Simulation summary

r2SCAN meta-GGA run on Ru2LiO6 in P42/mnm finished: mass density = 5.42 g/cm³, energy above the lowest-energy combination of other phases = 24 meV/atom, cohesive energy = 4.68 eV/atom, electronic DOS g(E_F) = 0.53 per eV per atom